## OH-terminated amorphous SiO2 (4.1 OH nm⁻²), reaction [C5H9O2]* + Mo(CO)6 → [C5H9O2]Mo(CO)5* + CO at a full inhibitor layer of pivalic acid (bound by tBuCOOH + OH* → C5H9O2* + H2O; 2.8 per nm²), less one molecule per cell,, 1.45 nm² cell, gas at 10 Pa
transition-state theory on HSE06-D3(BJ)//r²SCAN+rVV10 results
remark: not checked against measurements; an unconfirmed saddle; one patch of a glass that a learned potential made; the slab has a lower form; with estimated vibrations
activation energy of the reaction from the adsorbed state, from the local Arrhenius slope at 250 °C: 1.34 eV
log10 of the rate constant from the adsorbed state in s⁻¹ at 250 °C: -0.3
base-10 logarithm of the reverse rate coefficient in s⁻¹ at 250 °C: 8.9
log10 of the fraction of impinging molecules that react at 250 °C: -10.6